Simulation summary

* InGaZnO4 in P2/m, Cr on Ga's site, Ga and Zn ordered in rows, charge +2, spin 1/2, about Cs symmetry, nucleus: Zn with 4 O at 1.95 to 2.02 Å, 3.31 Å from the atom with the most spin, mean of 2 alike: DD-PBE0 on HSE06 geometries (remark: the isotropic part lacks core polarization) isotropic hyperfine coupling constant of ⁶⁷Zn 2.97 MHz, axial hyperfine parameter b(⁶⁷Zn) (where A∥ = a + 2b) 0.24 MHz
* zincite (zinc monoxide), defect pair of zinc-site gallium and the zinc vacancy, charge 0, spin 1/2, about C1 symmetry, nucleus: Zn with 4 O at 1.94 to 2.00 Å, 2.0 Å from the atom with the most spin: r2SCAN on HSE06 geometries (remark: the isotropic part lacks core polarization) isotropic hyperfine coupling constant of ⁶⁷Zn -18.8 MHz, axial hyperfine parameter b(⁶⁷Zn) (where A∥ = a + 2b) -2.15 MHz